Calculated properties

Calculations on a vacancy on the oxygen sublattice adjacent to silicon on the hafnium site in monoclinic HfO2 [P21/c, No. 14] (charge state -1, 3-fold coordinated O site, C1 symmetry) with r2SCAN meta-GGA yield a mean distance from Si to 2 O neighbours (for the defect's Si) of 1.718 Å and a net spin moment of 1 μB.
With HSE06 at r²SCAN's lattice, we obtain for silicon on the gallium site adjacent to nitrogen on the oxygen site in InGaZnO4 [P2/m, No. 10] (C1-symmetry configuration with q = +2, row-wise Ga–Zn order) a mean distance from Si to 2 O neighbours (for the defect's Si) of 1.653 Å and a bond length N-O (at the defect) of 1.544 Å.